Calculated properties

At the r2SCAN level, Dy5Au2Bi (space group I4/mcm) shows a mean Bader basin volume (Dy) of 20.5 Å³, a mean Bader basin volume (Au) of 33.7 Å³ and a mean Bader basin volume (Bi) of 42.7 Å³.
At the r²SCAN+rVV10 level, TlAsP₂Se₆ (space group P2₁, monoclinic) shows a field gradient Vzz (Tl) of -4.20 ×10²¹ V/m², a field gradient's asymmetry (Tl) of 0.33, a field gradient Vzz (As) of -10.9 ×10²¹ V/m², a field gradient's asymmetry (As) of 0.08, a quadrupole coupling size (As) of 82.0 MHz and a highest NQR line (As) of 41.0 MHz.